When a Mg–S defect pair (Mg$_\text{Hf}$–S$_\text{O}$) in baddeleyite-type HfO$_2$ (charge -1, spin 1/2, on the O site with 3 Hf at a mean 2.08 Å, about C1 symmetry, nucleus: O with 3 Hf at 2.08 to 2.14 Å, 3.0 Å from the atom with the most spin) is calculated with DD-PBE0 on HSE06 geometries (remark: this charge is never the stable one), the ¹⁷O A$_{iso}$ is -7.46 MHz, the A$_{dip}$(¹⁷O) (A∥ = A$_{iso}$ + 2A_dip) is -4.18 MHz, the ¹⁷O quadrupole coupling constant is 1.71 MHz and the spin density integrated over the atom's Voronoi cell is 0.030 electrons.
When a C–Ga defect pair (C$_\text{O}$–Ga$_\text{Al}$) in corundum (Al$_2$O$_3$) (charge -1, spin 1/2, about C1 symmetry, nucleus: O with 4 Al at 1.86 to 1.96 Å, 2.7 Å from the atom with the most spin, mean of 2 alike) is calculated with HSE06, the ¹⁷O A$_{iso}$ is -30.5 MHz, the A$_{dip}$(¹⁷O) (A∥ = A$_{iso}$ + 2A_dip) is -5.97 MHz, the ¹⁷O quadrupole coupling constant is 2.33 MHz, the η$_{EFG}$ is 0.45, the spin density integrated over the atom's Voronoi cell is 0.041 electrons and the atomic s spin population ρ$_s$ (PAW sphere) is 0.004 electrons.
We ran HSE06 on C on O's site next to Nb on Zr's site in monoclinic ZrO2 (P21/c) (charge -2, spin 1/2, on the O site with 4 Zr at a mean 2.21 Å, about C1 symmetry, nucleus: O with 3 Zr at 2.13 to 2.17 Å and 1 Nb at 2.33 Å, 2.33 Å from the atom with the most spin) and found that its ¹⁷O A$_{iso}$ is -3.04 MHz, its A$_{dip}$(¹⁷O) (A∥ = A$_{iso}$ + 2A_dip) is -1.96 MHz, its ¹⁷O quadrupole coupling constant is -0.75 MHz, its η$_{EFG}$ is 0.60, its spin density integrated over the atom's Voronoi cell is 0.015 electrons and its p-projected spin magnetization within the atom's PAW sphere is 0.002 electrons.
When Nb on Mg's site in MgO (Fm-3m) (charge +1, spin 1, about D4h symmetry, nucleus: O with 6 Mg at 2.08 to 2.11 Å, 4.7 Å from the atom with the most spin, mean of 8 alike) is calculated with DD-PBE0 on HSE06 geometries, the ¹⁷O A$_{iso}$ is -0.38 MHz, the A$_{dip}$(¹⁷O) (A∥ = A$_{iso}$ + 2A_dip) is -0.15 MHz, the ¹⁷O quadrupole coupling constant is -0.05 MHz and the spin density integrated over the atom's Voronoi cell is 0.001 electrons.
We ran HSE06 on a Sn–Cu defect pair (Sn$_\text{Si}$–Cu$_\text{i}$) in α-quartz SiO$_2$ (charge 0, spin 1/2, about C1 symmetry, nucleus: O with 2 Si at 1.61 to 1.62 Å, 3.2 Å from the atom with the most spin) (remark: this charge is never the stable one) and found that its ¹⁷O A$_{iso}$ is -33.6 MHz, its A$_{dip}$(¹⁷O) (A∥ = A$_{iso}$ + 2A_dip) is -3.59 MHz, its ¹⁷O quadrupole coupling constant is -5.61 MHz, its η$_{EFG}$ is 0.21, its spin density integrated over the atom's Voronoi cell is 0.056 electrons and its atomic s spin population ρ$_s$ (PAW sphere) is 0.004 electrons.